Calculated properties

Calculations on AlHMe2 adsorbed on TiN(111), with a full layer of NH in the places of the next N (molecular adsorption, coverage 1.08 nm⁻²) with vdW-DF2 (remark: not checked against measurements; an idealized termination; counts from the monomer, though the vapour can be largely dimers; at best metastable, as a reacted form is lower in r2SCAN+rVV10) yield an adsorption energy E_ads (negative = exothermic) of -0.66 eV.

With rev-vdW-DF2, we obtain for Ir(111) with adsorbed HCl and no other surface species or termination layer (molecular adsorption, coverage 0.98 nm⁻²) (remark: the same calculation in r2SCAN+rVV10 missed its lab check; at best metastable, as a reacted form is lower in r2SCAN+rVV10) an adsorption energy E_ads (negative = exothermic) of -0.24 eV.

Calculations on Cl adsorbed on the Si-terminated (112) surface of tetragonal MoSi2 with 9.7 preadsorbed N atoms per nm² (in-plane cell area 1.24 nm²) with r²SCAN+rVV10//rev-vdW-DF2 (remark: the same calculation in rev-vdW-DF2 missed its lab check on clean surfaces; the surface itself rearranges; the layer has a lower arrangement that the search missed; may include a further rebuilding of the surface) yield an E_ads (negative if bound) of -4.24 eV and a weakening of adsorption relative to the clean surface (positive if weaker) of -0.37 eV.

With rev-vdW-DF2//r²SCAN+rVV10, we obtain for AlMe2Cl adsorbed on GaN(0001), with NH2 on three in four of the top Ga atoms and NH3 on the rest (molecular adsorption, coverage 0.95 nm⁻²) (remark: not checked against measurements; the slab has an unscreened polarization field; counts from the monomer, though the vapour can be largely dimers) an adsorption energy E_ads (negative = exothermic) of -1.15 eV.

Calculations on OH/Si(100)-(2×1)-F (one F bonded to each dimer atom) (molecular adsorption, coverage 0.85 nm⁻²) with ωB97M-V//r²SCAN+rVV10 (remark: not checked against measurements; at best metastable, as a reacted form is lower in r2SCAN+rVV10; a bond of the surface opens) yield an adsorption energy E_ads (negative = exothermic) of -3.06 eV.

Calculations on ClF3 adsorbed on hydroxylated α-Al2O3(0001), with 15.3 bridging OH per nm² (coverage 0.73 per nm², intact) with r²SCAN+rVV10 (remark: not checked against measurements) yield an adsorption energy E_ads (negative = exothermic) of -1.21 eV.

Calculations on Rh(111) with adsorbed HCOOH and no other surface species or termination layer (molecular adsorption, coverage 1.01 nm⁻²) with rev-vdW-DF2 (remark: the same calculation in r2SCAN+rVV10 missed its lab check; at best metastable, as a reacted form is lower in r2SCAN+rVV10) yield an adsorption energy E_ads (negative = exothermic) of -0.74 eV.

Calculations on SiH3Br adsorbed on Si-terminated C54-TiSi2(111) precovered with 17.6 Si per nm² (1.36 nm² cell) with optB88-vdW//rev-vdW-DF2 (remark: the same calculation in rev-vdW-DF2 missed its lab check on clean surfaces; the surface itself rearranges; the layer rearranges into a lower form than its reference; the layer has a lower arrangement that the search missed; the search may have missed a lower arrangement of the layer) yield an E_ads (negative if bound) of -0.52 eV.

With optB88-vdW//rev-vdW-DF2, we obtain for CH3CCN(CH3)CH3(ads) on NiAl(110) with Al/Ni termination (remark: the same calculation in rev-vdW-DF2 missed its lab check) an E_ads (negative if bound) of -2.24 eV and a formation energy relative to CH4(g), NH3(g) and H2(g) of 4.88 eV.

Calculations on SiH4 adsorbed on bare Mo(110) (coverage 0.89 per nm², intact) with vdW-DF2 (remark: the same calculation in r2SCAN+rVV10 missed its lab check; partly dissociated, with a bond stretched by over 18%; at best metastable, as a reacted form is lower in r2SCAN+rVV10) yield an adsorption energy E_ads (negative = exothermic) of -1.28 eV.

Calculations on AlH3(NMe3) adsorbed on Ru(0001), with a quarter layer of O in hcp hollows (2×2) (molecular adsorption, coverage 0.99 nm⁻²) with rev-vdW-DF2 (remark: not checked against measurements; at best metastable, as a reacted form is lower in r2SCAN+rVV10) yield an adsorption energy E_ads (negative = exothermic) of -1.99 eV.

With optB88-vdW//rev-vdW-DF2, we obtain for SiH3Cl adsorbed on Si-terminated NiSi2(111) precovered with 2.6 dmap per nm² (1.54 nm² cell, dmap: 1-dimethylamino-2-propoxide) (remark: the same calculation in rev-vdW-DF2 missed its lab check on clean surfaces; an adsorbed state may be short-lived) an E_ads (negative if bound) of -0.65 eV.

With RPBE-D3//r²SCAN+rVV10, we obtain for AlMe2Cl adsorbed on Ge(100)-(2×1), with one OH and one H on each dimer, and every OH on the same side of the row (coverage 0.78 per nm², intact) (remark: not checked against measurements; counts from the monomer, though the vapour can be largely dimers) an adsorption energy E_ads (negative = exothermic) of -1.60 eV.

With ωB97M-V//r²SCAN+rVV10, we obtain for PH3 on the siloxane-terminated α-quartz SiO2(0001) surface (molecular adsorption, coverage 0.70 nm⁻²) (remark: not checked against measurements) an adsorption energy E_ads (negative = exothermic) of -0.18 eV.

With r²SCAN+rVV10, we obtain for AlMe2Cl adsorbed on InP(100)-(2×2), ending in P dimers with one H each (molecular adsorption, coverage 0.72 nm⁻²) (remark: not checked against measurements; counts from the monomer, though the vapour can be largely dimers; at best metastable, as a reacted form is lower in r2SCAN+rVV10) an adsorption energy E_ads (negative = exothermic) of -1.41 eV.

Calculations on fluorinated wz-ZnO(10-10) (11.9 F/nm²) with adsorbed NF3 (molecular adsorption, coverage 0.75 nm⁻²) with r²SCAN+rVV10 (remark: not checked against measurements; the surface is metastable, as it has a lower form; at best metastable, as a reacted form is lower in r2SCAN+rVV10) yield an adsorption energy E_ads (negative = exothermic) of -0.36 eV.

Calculations on CH2NH on Cu(111) with r²SCAN+rVV10//rev-vdW-DF2 (remark: the same calculation in rev-vdW-DF2 missed its lab check) yield an E_ads (negative if bound) of -0.92 eV and a formation energy relative to CH4(g), NH3(g) and H2(g) of 1.76 eV.

Calculations on SiH2(NHtBu)2 adsorbed on bare anatase TiO2(101) (molecular adsorption, coverage 0.52 nm⁻²) with r²SCAN+rVV10 (remark: not checked against measurements; at best metastable, as a reacted form is lower in r2SCAN+rVV10) yield an adsorption energy E_ads (negative = exothermic) of -1.51 eV.

With HSE06-D3//r²SCAN+rVV10, we obtain for pyridine adsorbed on amorphous Si3N4 with 4.3 NH2 and 4.3 NH per nm² (molecular adsorption, coverage 0.86 nm⁻²) (remark: not checked against measurements; one small patch, and a learned potential made the glass; the surface is metastable, as it has a lower form) an adsorption energy E_ads (negative = exothermic) of -0.75 eV.

With rev-vdW-DF2, we obtain for CH4 adsorbed on the Si-terminated CoSi2(111) surface (remark: this method missed its lab check) an E_ads (negative if bound) of -0.12 eV.

Calculations on HfCl4 adsorbate on hexagonal La2O3(0001) bearing 10.0 OH per nm² from hydroxylation (molecular adsorption, coverage 0.83 nm⁻²) with RPA@PBEsol//r²SCAN+rVV10 (remark: not checked against measurements; one of several forms of this termination; the surface is metastable, as it has a lower form; a bond of the surface opens) yield an adsorption energy E_ads (negative = exothermic) of -3.64 eV.

With rev-vdW-DF2, we obtain for CH3CH(CH3)CH(CH3)CH3 adsorption on Ru/Si-terminated CsCl-type RuSi(110) (remark: this method missed its lab check) an E_ads (negative if bound) of -0.60 eV and an E_f (vs. CH4(g), H2(g)) of 2.56 eV.

With optB88-vdW//rev-vdW-DF2, we obtain for atomic Br adsorbed on Mo/N-terminated β-Mo2N(001) (remark: the same calculation in rev-vdW-DF2 missed its lab check) an E_ads (negative if bound) of -3.96 eV and an E_f (vs. HBr(g), H2(g)) of -2.33 eV.

With rev-vdW-DF2//r²SCAN+rVV10, we obtain for adsorbed CH4 on a bare β-Ga2O3 (010) surface (molecular adsorption, coverage 0.73 nm⁻²) (remark: the surface is metastable, as it has a lower form) an adsorption energy E_ads (negative = exothermic) of -0.25 eV.

With RPBE-D3//r²SCAN+rVV10, we obtain for Hf(OiPr)4 adsorbed on amorphous HfO2 with 6.7 OH per nm² (coverage 0.42 per nm², intact) (remark: not checked against measurements; one small patch, and a learned potential made the glass; counts from the monomer, though the vapour can be largely dimers) an adsorption energy E_ads (negative = exothermic) of -2.62 eV.

Calculations on NH3 adsorbed on Si-terminated PtSi(011) (axes b < a < c) with RPBE//rev-vdW-DF2 (remark: the same calculation in rev-vdW-DF2 missed its lab check) yield an E_ads (negative if bound) of -0.78 eV.

Calculations on TiCl4 adsorbed on AlN(10-10), with one F on each top Al and one H on each top N (coverage 1.08 per nm², intact) with RPBE-D3//r²SCAN+rVV10 (remark: not checked against measurements) yield an adsorption energy E_ads (negative = exothermic) of -0.56 eV.

With rev-vdW-DF2//r²SCAN+rVV10, we obtain for NH3 adsorbed on bare monoclinic ZrO2(001) (coverage 0.93 per nm², intact) (remark: the surface is metastable, as it has a lower form) an adsorption energy E_ads (negative = exothermic) of -1.35 eV.

Calculations on SiH4/r-SnO2(110) (clean) (molecular adsorption, coverage 0.78 nm⁻²) with ωB97M-V//r²SCAN+rVV10 (remark: not checked against measurements; depends on the slab's thickness; at best metastable, as a reacted form is lower in r2SCAN+rVV10) yield an adsorption energy E_ads (negative = exothermic) of -0.65 eV.

Calculations on SiCl4(ads) on NiSi(111) with Ni/Si termination with r²SCAN+rVV10//rev-vdW-DF2 (remark: the same calculation in rev-vdW-DF2 missed its lab check) yield an E_ads (negative if bound) of -0.44 eV and a formation energy relative to HCl(g), SiH4(g) and H2(g) of -3.76 eV.

With r²SCAN+rVV10//rev-vdW-DF2, we obtain for SiBr4 adsorbed on the Si-terminated Mo5Si3(110) surface (remark: the same calculation in rev-vdW-DF2 missed its lab check) an E_ads (negative if bound) of -0.53 eV and a formation energy relative to HBr(g), SiH4(g) and H2(g) of -3.67 eV.

With r²SCAN+rVV10, we obtain for MeSO3H adsorbed on bare Co(0001) (molecular adsorption, coverage 1.19 nm⁻²) (remark: this method missed its lab check; at best metastable, as a reacted form is lower in r2SCAN+rVV10) an adsorption energy E_ads (negative = exothermic) of -0.85 eV.